Task: estimate the r2SCAN+rVV10 result for tetragonal-phase (P4mm) KNbO₃(001) with VO₂-terminated SrVO₃(001) top and bottom contacts shorted together (17 cation planes thick, ending in KO, cubic perovskite SrVO3 strained to fit the film, abrupt single-domain model, at the interface that the polarization points toward) (remark: not checked against measurements).
Answer: interfacial K–V contact density (K in the film, V in the electrode) 25.4 per nm², length of the shortest contact between potassium in the film and vanadium in the electrode 3.38 Å, average contact length d_avg from potassium in the film to vanadium in the electrode 3.38 Å, interfacial K–Sr contact density (K in the film, Sr in the electrode) 6.3 per nm², length of the shortest contact between potassium in the film and strontium in the electrode 3.68 Å and average contact length d_avg from potassium in the film to strontium in the electrode 3.68 Å